[DFT-PBEsol] AlB2-type MgB2 (P6/mmm): elastic modulus C13 = 34.53 GPa, elastic modulus C33 = 272.8 GPa, elastic modulus C44 = 78.43 GPa
[DFT-PBE] ZnLa₄HgSe₈ (I4̄), -1% equibiaxial strain in (001): lattice parameter along the a axis = 9.892 Å, unit-cell parameter c = 9.180 Å, ρ_calc = 5.374 g/cm^3, average nearest-neighbour interatomic distance = 2.728 Å, shortest Hg nearest-neighbour distance = 2.731 Å, maximum first-shell bond length around mercury = 2.731 Å
[PET-OMAD-S (machine-learned potential)] Ge3Si7 (Imm2): average volume per atom = 20.7 Å3/atom
[DFT-PBEsol] ordered Mg₀.₅Zn₀.₅O (Cm): formation energy from the elements = -2.10 eV atom⁻¹
[PBE+U] Cu₅FeO₄ (Aea2): total magnetic moment per atom = 0.00 μB per atom
[PET-OMAD-S (machine-learned potential)] TaRuCoAl (P4mm), +1.5% equibiaxial strain in (001): lowest optical phonon frequency at Γ (imaginary shown as negative) = 139.2 cm^-1
[PBE+D3(BJ)] ordered ReS₁.₅Te₀.₅ (P3m1): average volume per atom = 18.6 Å3/atom
[DFT (LDA)] CoCu (Cmmm), P = 10 GPa: mean density of states in a window of roughly ±0.2 eV centred on EF = 0.964 states/eV per atom, ⟨vF⟩ = 3.364 10⁵ m/s, spin polarization near the Fermi level = -67.12 %, largest atomic spin magnetic moment = 1.590 μB
[DFT-PBE] MnRhCuSn (F-43m), at 15 GPa: mean density of states in a window of roughly ±0.2 eV centred on EF = 0.531 states/eV per atom, ⟨vF⟩ = 4.775 10⁵ m/s, spin polarization near the Fermi level = -19.83 %, largest atomic spin magnetic moment = 3.247 μB
[DFT-PBE] BaMnWSiO₆ (F4̄3m) (remark: doubtful: it includes the strain energy of another functional's geometry): formation energy from the elements = -1.83 eV atom⁻¹
[HSEsol] La₂GaInO₆ (R3̄): calculated minimum direct band gap = 4.657 eV
[DFT-PBEsol] Mg₂TiSnO₆ (R3): reciprocal of the direction-averaged inverse hole effective mass = 1.727 m_e
[mBJ] Sr2ZrTiO6 (Amm2): reciprocal of the direction-averaged inverse hole effective mass = 1.642 m_e
[DFT-PBEsol] CsRbGe₂Cl₆ (Pm), uniaxially strained by +0.8% along [100]: CBM effective mass = 1.21 m_e
[PET-OMat-S (machine-learned potential)] CSi11 (R3): Hill-averaged shear modulus GH = 63.13 GPa, Young's modulus E in the Hill approximation = 154.8 GPa, elastic modulus C11 = 183.5 GPa, elastic modulus C12 = 55.25 GPa, elastic modulus C13 = 39.66 GPa, elastic modulus C33 = 211.8 GPa
[DFT-PBE] LuNiFeO₄ (R3m), +1.2% equibiaxial strain in (0001): calculated VBM–CBM gap = 0.00 eV